Simulation summary

rigid-ion Morse (force field) gives α-quartz SiO2 (remark: doubtful) an energy per atom referenced to the Ima2 structure of -129.4 meV per atom. DFT (r2SCAN) gives ZnGeN2 (P3m1, #156) an energy per atom referenced to the Ima2 structure of -256.2 meV per atom. DFT (r2SCAN) predicts that Ba2In2O5 (Pmm2, #25) (remark: doubtful: it includes the strain energy of another functional's geometry) has an energy per atom referenced to the Ima2 structure of 58.50 meV per atom.